Calculated properties

formula; space group; system; method; result
Na3W2Mo2O13; I4/mmm, tetragonal; -; DFT (r2SCAN); "mass density 5.66 g/cm^3; cohesive energy (E_coh) 5.59 eV atom⁻¹; density of states at the Fermi energy 0.061 per eV per atom"
KCaScF6; Imma, orthorhombic; spin polarisation off; DFT (r2SCAN); "mass density 2.25 g/cm^3; cohesive energy (E_coh) 5.31 eV atom⁻¹"
Co2OF3; P-3m1, trigonal; -; r2SCAN+rVV10; "mass density 4.67 g/cm^3; E_hull (compound itself excluded from the hull) 77 meV atom⁻¹; cohesive energy (E_coh) 4.50 eV atom⁻¹"
LiGaGeSe4; I-4; -; r2SCAN+rVV10; "mass density 4.45 g/cm^3; E_hull (compound itself excluded from the hull) 3 meV atom⁻¹; cohesive energy (E_coh) 3.51 eV atom⁻¹"